Calculations on InSn (001) (Pmmn) (6.7-Å-thick slab) with r²SCAN+SOC yield a surface formation energy of 0.22 J/m^2.
With PET-OMat-S (machine-learned potential), we obtain for the (001) surface of ZrTiN (C2/m) (9.9 Å film) a surface formation energy of 1.62 J/m^2.
With DFT-r2SCAN, we obtain for Ag2Sn (100) (I4/mmm) (7.3-Å-thick slab) a surface formation energy of 0.70 J/m^2.
Calculations on the (010) surface of ScPd (Cmcm) (9.8 Å film) with PET-OMat-S (machine-learned potential) yield a surface formation energy of 1.00 J/m^2.
With DFT-HSE06, we obtain for YZrP2 (10-10) (R-3m) (8.8-Å-thick slab) (remark: doubtful: it includes the strain energy of another functional's geometry) a surface formation energy of 1.94 J/m^2.
With DFT-r2SCAN, we obtain for the (010) surface of Sc6PtCu5 (Cmmm) (20.5 Å film) a surface formation energy of 1.44 J/m^2.
Calculations on Sc4HfN4 (10-11) (R-3m) (11.0-Å-thick slab) with DFT-r2SCAN yield a surface formation energy of 2.37 J/m^2.
With r²SCAN+D4, we obtain for the (010) surface of AgCdAlTe3 (Cm) (8.9 Å film) a surface formation energy of 0.35 J/m^2.